## interstitial O near the interface of Al2O3 on cation-terminated In0.5Ga0.5As(001), 0.7 Å into the In0.5Ga0.5As from interface 2, the lower cation-terminated (001) face of In0.5Ga0.5As against Al2O3, bonded to 1 As + 1 In at charge +2, bonded to 1 Al + 1 Ga + 1 In at charge -2
HISS results
remark: one site in one model; includes a wider rearrangement of the stack; the defect moves or rebonds away from this site; a charge may be bound only by the small cell; its depth differs with its charge; the same calculation in HSE06 missed its lab check
trap energy E_T − E_V for the 0/-2 transition, with respect to the In₀.₅Ga₀.₅As valence band: 0.75 eV